First-principles data

crystal, symmetry, system, method, remark, result
cooperite (PtS), -, (001) plane strained biaxially by -1.5%, DFT (PBEsol), -, hole effective mass (harmonic mean over directions) 0.294 m₀; strain-induced change in total energy 4.574 meV per atom; ⟨σ∥⟩ (tension positive) -2.391 GPa
chalcopyrite AgAlS2, I-42d, -, PBEsol+D3(BJ), doubtful, hole effective mass (harmonic mean over directions) 1.187 m₀
C2I4O2Pt2, C2/c, -, rVV10, doubtful, hole effective mass (harmonic mean over directions) 2.015 m₀
LaTaN2O, Fmmm, (001) plane strained biaxially by +0.75%, DFT (PBEsol), -, hole effective mass (harmonic mean over directions) 0.297 m₀; strain-induced change in total energy 1.783 meV per atom; ⟨σ∥⟩ (tension positive) 3.117 GPa
monoclinic CaGe2O5, -, -, AM05, -, hole effective mass (harmonic mean over directions) 2.551 m₀
SnZrTi2O8, P422, -, LAK, doubtful, hole effective mass (harmonic mean over directions) 2.167 m₀
BaSr5O6, C2/m, -, DFT (PBEsol), doubtful, hole effective mass (harmonic mean over directions) 1.088 m₀
B4AlP3As2, Imm2, -, MS0, -, hole effective mass (harmonic mean over directions) 0.342 m₀
BaSrYSbO6, I-4, -, r2SCAN meta-GGA, doubtful, hole effective mass (harmonic mean over directions) 2.413 m₀
SnPt2S3Se3, P3m1, (0001) plane strained biaxially by -2.4%, EV93, -, hole effective mass (harmonic mean over directions) 0.590 m₀
K3BrI2, Imm2, -, DFT (PBEsol), doubtful, hole effective mass (harmonic mean over directions) 5.066 m₀
C20H10N4O2, P-1, under 1 GPa, SG4, -, hole effective mass (harmonic mean over directions) 2.817 m₀